Computed values

beta-copper(II) diphosphate by LDA (remark: doubtful: it includes the strain energy of another functional's geometry) => heat of formation -1.9 eV/atom